Calculated properties

| Crystal | Symmetry | Method | Result |
|---|---|---|---|
| Ru2Mo3N | P4132, cubic | r2SCAN | bulk modulus B 318 GPa |
| Ca4SiAs | P4/mmm | r2SCAN | ρλ product along the least favorable axis 33.5 ×10⁻¹⁶ Ω m² |
| RuRhF6 | R-3, rhombohedral | r2SCAN | average Rh Bader charge 1.67 e; average Ru Bader charge 1.91 e; average F Bader charge -0.60 e |
| MoMnSr2O6 | I4/m, tetragonal | r²SCAN+U | average Sr Bader charge 1.63 e; average Mn Bader charge 1.83 e; average Mo Bader charge 2.64 e; average O Bader charge -1.29 e |
| GaSr3N3 | P63/m, hexagonal | HSE06 | calculated band-gap energy 1.42 eV |
| CuY6Se3S2 | C2/m, monoclinic | r2SCAN | DOS at the Fermi level 0.35 per eV per atom |
| Ag7MgBa2 | P-4m2, tetragonal | r2SCAN | σ_abs/V for a small spherical nanoparticle in water at λ = 400–700 nm 34 μm²/μm³; σ_abs/V for a small spherical nanoparticle in water at λ = 700–1350 nm 4.7 μm²/μm³ |
| double perovskite MoNiBa2O6 | - | r²SCAN+U | calculated hydrostatic deformation potential of the lowest direct gap (dE/d ln V) -2.31 eV; logarithmic derivative of the magnetic moment with respect to volume -0.02; modulus of hydrostatic compression 144 GPa |